{"formula": "GeHgSe2", "case": "2D sheet, bilayer, 180° twist, Se on top of Hg", "xc": "DFT (r2SCAN)", "calculated E_gap [eV]": 0.00}
{"formula": "STeW", "case": "2D sheet, bilayer, 180° twist, S on top of W", "xc": "PBE+D3(BJ)", "remark": "doubtful: the gap is so narrow that the bands may be crossed or inverted", "calculated E_gap [eV]": 0.12}